DFT results

1. InGaZnO₄ in the amorphous phase, Zn atom (bonded to 3 O; to 4 O without the defect; 2.61 Å from the defect) at an O vacancy holding one H (charge +1; as H on metal; the missing O was bonded to 2 In and 1 Zn; nearest metals In at 2.0 Å, In at 2.2 Å, Zn at 2.6 Å, Ga at 3.4 Å and Ga at 3.6 Å): LAK on r²SCAN geometries (remark: such values missed their lab check; a learned potential made the glass; includes a lasting rearrangement of the glass) ⁶⁷Zn quadrupole coupling C_Q (eQV_zz/h) 53.7 MHz